hexagonal La₂AuZnSi₂ (lanthanum gold zinc silicide) (P6̄m2), point defect V_La (q = 0), 24 atoms/cell; r2SCAN; mean outward shift of the defect site's first shell of neighbours 0.025 Å; largest shift of a host atom 0.211 Å
orthorhombic MgLaNO (Pmc2₁), point defect V_O (q = 0), relative to the pure elements, supercell of 32 atoms; SevenNet-0 (machine-learned potential); formation energy 5.6 eV
L21 FeCo₂Ge, point defect Mg_Co, x_Mg = 6.25%; r2SCAN; density of states within about 0.4 eV of the Fermi level 0.315 states/eV per atom; spin polarisation near the Fermi level -5.57 %; net spin moment of the cell 46.99 μB; largest spin moment on one atom 3.175 μB
Mo4AlS8 (I-4m2), (001) surface, 9.7 Å film; HSE06; net magnetic moment 0.1 μB per atom
(110) tetragonal Hf-Pd-In compound HfPd₂In surface (P4/mmm), 9.5-Å-thick slab; r2SCAN+SOC (remark: doubtful: it includes the strain energy of another functional's geometry); surface energy 1.2 J/m²
LiNbO3-type ZnGeO₃, point defect Cu_Zn, 1 in every 8 substituted; PBE0; theoretical widest gap near the Fermi level 2.014 eV; theoretical gap between filled and empty levels 0.000 eV; net spin moment of the cell 1 μB; largest spin moment on one atom 0.668 μB
triclinic Na₄TiO₄ (sodium titanium oxide) (P1̄), point defect V_Na (q = 0) (site 2 of 4), 36 atoms/cell; r2SCAN+rVV10; net spin moment of the cell 1 μB; largest spin moment on one atom 0.316 μB
Ru2Si (C2/m), (100) surface, 4.9 Å film; PBEsol; work function 4.3 eV
cubic Cu₃AsS₄ (P4̄3m), point defect Li_As, 1 in every 8 substituted; r2SCAN; density of states within about 0.4 eV of the Fermi level 0.439 states/eV per atom
monoclinic SrCa₅Te₆ (strontium calcium telluride) (C2/m), point defect Se_Te (site 1 of 2), 1 in every 18 substituted; r2SCAN; lattice constant a 7.855 Å; lattice constant b 13.61 Å; lattice constant c 7.854 Å; mean distance from the doped site to its 6 nearest neighbours 3.104 Å; change in volume per atom -1.078 %
BaSrAl4O8 (Imm2), H substituting for O (site 2 of 3), 12.5% H; HSE06; theoretical widest gap near the Fermi level 4.573 eV; theoretical gap between filled and empty levels 0.000 eV
trigonal Sr-Ag-Cu compound Sr₆AgCu (P3̄1c), point defect Pd_Ag, 1 in every 4 substituted; optB88-vdW; density of states within about 0.4 eV of the Fermi level 0.832 states/eV per atom
monoclinic Ag₃BiTe₄ (silver bismuth telluride) (C2/m), point defect P_Te (next to 4 Ag and 2 Bi), 1 in every 12 substituted; LDA (remark: doubtful: it includes the strain energy of another functional's geometry); substitution energy 0.8 eV
Sn5O6 (P21/c); HSE06; theoretical widest gap near the Fermi level 2.145 eV; theoretical gap between filled and empty levels 2.145 eV
tetragonal Ni-Au-In compound NiAuIn₄ (P4/mmm), point defect V_In (q = 0), 24 atoms/cell; r2SCAN; mean outward shift of the defect site's first shell of neighbours -0.049 Å; largest shift of a host atom 0.358 Å
ScHf3Te8 (C2/m), sheet, 1 layer; rVV10; formation energy -0.7 eV per atom